When a Ga atom (bonded to 4 O; 3.38 Å from the defect) at an O vacancy (charge 0; the missing O was bonded to 1 In, 1 Ga and 1 Zn; nearest metals Ga at 1.5 Å, In at 1.9 Å, Zn at 2.5 Å, Ga at 3.4 Å and Zn at 3.5 Å) in a-InGaZnO (In:Ga:Zn = 2:1:1) is calculated with HSE06 on r2SCAN geometries (remark: such values missed their lab check; a learned potential made the glass), the ⁷¹Ga QCC (C_Q) is 17.4 MHz.

When one Ar atom in a-SiOₓ (x = 1.75, Si40O70 model) (min.-energy site, 1 cell, d(center–nearest atom) = 3.2 Å in pristine glass, min. contact d(Ar···O) = 3.25 Å) is calculated with PBE0-D3(BJ) on r2SCAN+rVV10 geometries (remark: not checked against measurements; the glass is a bond-switching model), the solution energy (relative to the free gas, negative if bound) is -0.24 eV.

We ran B2GP-PLYP-D3(BJ)//ωB97X-D3(BJ) on the gas-phase dissociative electron attachment e⁻ + Al(iBu)Cl2 → AlCl2⁻ + iBu (remark: not checked against measurements) and found that its minimum energy thermochemically required for the reaction at 0 K is 1.12 eV.

When interstitial C at the metastable form of the coincidence interface of C54 TiSi2(001) with N-terminated TiN(111) (one solute atom per 1.38 nm², matched at 7:19 surface cells, rotated by 4.2°, TiN strained by -3.1% and -3.6%, with a the shortest axis and c the longest) is calculated with GGA-PBEsol (remark: the same calculation in r2SCAN missed its lab check; an idealized interface, with no sites tried inside the TiN; the clean interface may be only metastable; the fracture surfaces are metastable; the conductor would break within itself first), the Rice-Wang change in work of separation per solute atom, solute on the TiN fracture surface (negative if embrittling) is -1.12 eV.

When an unsupported w-AlN(0001) film (P6_3mc, 6 cation layers) (2×2 cell, with 1 × (N³⁻ added on the positive face and N³⁻ taken off on the negative face) per 33 Å² cell) is calculated with r2SCAN+rVV10 (remark: not checked against measurements), the layer-averaged bond length for cation layer 1 (layer 1 at the positive polar face) is 1.898 Å, the layer-averaged bond length for cation layer 2 (layer 1 at the positive polar face) is 1.891 Å, the layer-averaged bond length for cation layer 3 (layer 1 at the positive polar face) is 1.887 Å, the layer-averaged bond length for cation layer 4 (layer 1 at the positive polar face) is 1.887 Å, the layer-averaged bond length for cation layer 5 (layer 1 at the positive polar face) is 1.882 Å and the layer-averaged bond length for cation layer 6 (layer 1 at the positive polar face) is 1.817 Å.

We ran HSE on monoclinic HfO2 (P21/c) containing Ta substituents at 12.5% of cation sites, with charge neutrality kept by cation vacancies at 3.12% of cation sites (unstressed, disorder represented by a single Hf27Ta4O64 quasirandom cell) (remark: not checked against measurements) and found that its ⟨ε∞⟩ is 4.33.

We ran PBE0-D3(BJ)/SMD//B3LYP-D4 on the conversion of H2O2 and Ge(OH)3(OGeH3) to Ge(OH)3(OOH) and GeH3(OH) in an aqueous medium (1 M undissociated species in pure water, implicit solvent only) (remark: checked against only a few measurements) and found that its Gibbs free energy change for the reaction at 25 °C is 20.2 kJ mol⁻¹.

When an O atom (bonded to 1 In, 1 Ga and 1 Zn; to 2 In, 1 Ga and 1 Zn without the defect; 2.18 Å from the defect) at an O vacancy holding one H (charge -1; as H on metal; the missing O was bonded to 2 In and 1 Ga; nearest metals In at 1.9 Å, Ga at 1.9 Å, In at 2.1 Å, Zn at 3.9 Å and Zn at 3.9 Å) in amorphous InGaZnO4 of low density (5.53 g/cm³) is calculated with LAK on r2SCAN geometries (remark: such values missed their lab check; a learned potential made the glass; metals trap two of the electrons, and in HSE06 such forms are almost never as stable as charge +1), the oxygen-17 quadrupolar coupling C_Q is 2.90 MHz.

When a Hf atom (in C8H23HfN4; bonded to 4 N, and to 2 O of the surface) of the adsorbed product of the step O-Hf(NEtMe)3* + Me2NNH2 → O-Hf(NEtMe)2(NHNMe2)* + HNEtMe (earlier: Hf(NEtMe)4 binds at O-H and loses NEtMe as HNEtMe) on low-cristobalite SiO2 (101) facet terminated by single silanols at 4.9/nm² (θ = 0.61 nm⁻²) is calculated with HSE06 ΔSCF on r2SCAN+rVV10 geometries (remark: its lab check passed, but had no case like this; its calibration, in a metal, may not carry over; the product may have lower forms; less sure for a transition metal in a compound), the hafnium 4f7/2 ionisation energy referred to the adsorbate-free surface's vacuum level after calibration against a single measured line is 20.79 eV.

We ran r²SCAN on an O atom (bonded to 1 In and 2 Ga; to 1 In and 3 Ga without the defect; 3.40 Å from the defect) at interstitial H (charge -1; as a hydroxyl; nearest metals Ga at 2.3 Å, Ga at 2.6 Å, Ga at 2.7 Å, In at 2.8 Å and Ga at 3.1 Å) in a-InGaO (In:Ga = 1:2) (remark: such values missed their lab check; a learned potential made the glass; metals trap two of the electrons, and in HSE06 such forms are almost never as stable as charge +1; includes a lasting rearrangement of the glass) and found that its oxygen-17 quadrupolar coupling C_Q is 4.89 MHz and its EFG asymmetry parameter η is 0.39.

When interstitial molecular O2 in amorphous In-Ga-Zn-O with In:Ga:Zn of 3:1:2 (void-adjacent site whose q = 0 configuration is triplet O2 with neither O metal-bound) is calculated with HISS (remark: a learned potential made the glass; not checked against measurements, and a related check on crystals missed; one site in one model), the Ec − ε(0/−2) is 0.42 eV, the Ec − ε(0/−1) is 0.68 eV and the Ec − ε(−1/−2) is 0.15 eV.

When atomic Cl adsorbed on Ru/Si-terminated CsCl-type RuSi(110) is calculated with detailed balance with unit sticking on optB88-vdW//rev-vdW-DF2 (remark: the same calculation in rev-vdW-DF2 missed its lab check on binding energies), the log10(k_des/s⁻¹) at 200 °C is -17.5, the log10(k_des/s⁻¹) at 300 °C is -12.0 and the log10(k_des/s⁻¹) at 400 °C is -8.2.

We ran r2SCAN-D4/SMD//B3LYP-D4 on the H3O⁺-promoted hydrolysis of the Si–N bond of the Si3N4 model cluster Si(NH2)3-NH2 in water (plus 3 explicit H2O, etchant conc. 1 M, proceeding associatively) (remark: this method missed its lab check) and found that its ΔG of the product complex vs. separated reactants (25 °C) is -144.0 kJ mol⁻¹.

When SiH4 adsorbed on Si-terminated MnP-type RhSi(011) (axes b < a < c) is calculated with detailed balance with unit sticking on optB88-vdW//rev-vdW-DF2 (remark: the same calculation in rev-vdW-DF2 missed its lab check on binding energies), the log10(k_des/s⁻¹) at 200 °C is 11.6, the log10(k_des/s⁻¹) at 300 °C is 12.2 and the log10(k_des/s⁻¹) at 400 °C is 12.5.

We ran binary-encounter-Bethe (BEB) theory on Hartree-Fock orbitals with an ωB97M-V threshold on gaseous InHCl2 (name: dichlorohydridoindium) (remark: not checked against measurements) and found that its 100 eV total electron ionisation (EI) cross-section is 9.93 Å², its 200 eV total electron ionisation (EI) cross-section is 7.94 Å², its 500 eV total electron ionisation (EI) cross-section is 4.75 Å² and its 1000 eV total electron ionisation (EI) cross-section is 2.91 Å².

We ran r2SCAN+rVV10 on a shorted capacitor of tetragonal (P4mm) PbTiO3 (001) between Pt(001) electrodes (17 cation planes thick, ending in PbO, fcc Pt strained to fit the film, abrupt single-domain model, with Sr in place of all the outermost cations at its top interface, polarized away from the top interface) (remark: not checked against measurements) and found that its Ez in the film (+z along the out-of-plane polarization) is -2.3 MV/cm.

When a surface Co atom (bonded to 9 Co, and to F and Cl of the adsorbate; 0.2 Å above the adsorbate-free surface's top heavy atom) beside reacted ClF3 (split into Cl (on Co) and 3 × F (on Co)) on clean Co(0001) (θ = 1.19 nm⁻²) is calculated with RPBE ΔSCF on r2SCAN+rVV10 geometries (remark: its lab check passed, but had no case like this; its calibration, in a metal, may not carry over; other products may be lower; about the mean of a spin-split line), the binding energy of the Co 2p3/2 photoemission line (zero at the Fermi level, calibrated using one measured line) is 778.07 eV.

We ran r²SCAN on the Σ5 (210)[001] symmetric tilt grain boundary in rock-salt TiN (remark: not checked against measurements) and found that its specific grain boundary energy is 1.81 J/m2 and its areal excess volume is 0.96 Å.

When YCuSi in P63/mmc (r2SCAN-optimized geometry) is calculated with r²SCAN, the vF (Fermi-surface average) is 4.45 ×10⁵ m/s.

When Ca_{i} in Si (net magnetization 0 μB (q = +2), 1 μB (q = +1)) is calculated with r²SCAN (remark: depends on the cell's size; such values missed their lab check), the emission bandwidth at 0 K for hole capture by a center of charge +1 is 0.06 eV.

When an Cu atom dissolved interstitially in amorphous Ta3N5 (+2 charge state, average over supercells) is calculated with r²SCAN (remark: a learned potential made the glass; charge or spin leaves the guest in some cells), the Bader charge of Cu at the highest-energy point of the migration path is 0.72 e, the total spin moment at the transition state (TS) of the hop is 1 μB, the distance from Cu to its nearest atom at the transition state of migration is 1.89 Å and the elastic strain energy of the glass network at the migration transition state is 1.88 eV.

We ran PBEsol ΔSCF on r2SCAN+rVV10 geometries on an S atom (in CH3O2S; bonded to 2 O and C, and to Ru of the surface) of reacted MeSO3H (split into CH3O2S (on Ru) and OH (on Ru)) on clean Ru(0001) (θ = 0.99 nm⁻²) (remark: its lab check passed, but had no case like this; other products may be lower) and found that its binding energy of the S 2p3/2 photoemission line (zero at the Fermi level, calibrated using one measured line) is 166.10 eV.

We ran scalar-relativistic MP2 on an isolated neutral Y–Sb atom pair (lowest-energy state found, with respect to the isolated atoms) (remark: not checked against measurements; less sure, as one determinant describes the pair poorly) and found that its E_int at R = 1.6 Å is 24.13 eV.

When an ordered monolayer of the carboxylic acid C11H5F17O2 (R-COOH → RCOO* + H*, R = 1H,1H,2H,2H-perfluorodecyl, H* on a surface anion) on bare (101) surface of anatase TiO2 (grafting density 2.58 molecules/nm², 1 per simulation cell) is calculated with rev-vdW-DF2 (remark: this kind of calculation missed its lab check; such tilts were far too large), the polar angle of the tail axis measured from the substrate normal is 50 degrees.

When the Li + Li system (two neutral atoms in free space) (lowest-energy state found, with respect to the isolated atoms) is calculated with scalar-relativistic CCSD(T) (remark: not checked against measurements), the E_int at R = 2.2 Å is -0.799 eV.

We ran LAK ΔSCF on r2SCAN geometries on an In atom (neighbours O at 2.03, 2.10, 2.14, 2.19 and 2.24 Å; nearest metal Zn at 2.90 Å) in amorphous In-Zn oxide (In:Zn = 1:3) (defect-free, quenched sample 3) (remark: not checked against measurements; a learned potential made the glass) and found that its indium 3d core-level binding energy minus its mean value in the film without defects is -0.01 eV.

We ran r²SCAN on F_{i} in HfN in Fm-3m (energetically preferred site, F with 4 Hf and 4 N neighbors, referenced to F2 gas) (remark: not checked against measurements) and found that its solution energy without ZPE correction is 0.04 eV and its zero-point-corrected energy of solution ΔE_sol is 0.11 eV.

When substitutional I at the Mo site 2.3 Å below the Mo/Si-terminated (110) surface of tetragonal MoSi2 (I moves off-site on relaxation) is calculated with rev-vdW-DF2 (remark: a host atom moved far off its site; metastable, as a structure with a displaced host atom lies over 1 eV lower), the signed vertical distance of I above the clean slab's top atoms is -0.88 Å, the off-centre displacement of the iodine atom is 1.42 Å, the distance between I and the closest Mo atom is 2.59 Å, the distance between I and the closest Si atom is 2.78 Å, the AIM atomic charge q_I is -0.26 e and the largest shift in a host atom's position is 1.44 Å.

We ran rev-vdW-DF2 on the reaction CHOH* → COH* + H* on Si-terminated PtSi(011) (axes b < a < c) (remark: this method missed its lab check) and found that its activation energy (Ea) relative to the adsorbed reactant state is 1.51 eV.

We ran G₀W₀@r2SCAN + r2SCAN relaxation energies on interstitial Mg in α-AlF3 in R-3c (remark: a lower state may be missing; the guest may have taken a host atom's site; an unsure finite-size correction; the host's gap may be too narrow; the carriers probably lie mostly on the host's atoms; not converged with the cell's size; not checked against measurements) and found that its ε(+2/0) − Ev is 10.20 eV.

When a vacancy of O in monoclinic HfO2 in P21/c (in its lowest form at each charge) is calculated with DD-r2SCAN (remark: the supercell may bias an open shell's anisotropy; not checked against measurements), the lowest principal value of the elastic dipole tensor for q = +1, EF = E_VBM (positive = expansive) is -4.5 eV, the elastic dipole P_mid (intermediate eigenvalue, positive for outward expansion of the crystal), charge +1, EF = VBM is -1.7 eV and the highest principal component of the elastic dipole tensor, P_max (charge state +1, Fermi level at the valence band maximum, positive for expansion of the host) is -0.1 eV.

We ran r²SCAN on Cl solute at the CSL-matched Cu(111)‖Ti(0001) interface (substituting on the most compressed Cu site, one solute atom per 0.66 nm², matched at 4:3 surface cells, rotated by 30°, Ti strained by -0.6% and -0.6%) (remark: not checked against measurements; an idealized interface, with no sites tried inside the Ti; a lower, rearranged form isn't counted) and found that its solute binding energy relative to a substitutional site in bulk Cu, negative if bound is -0.23 eV.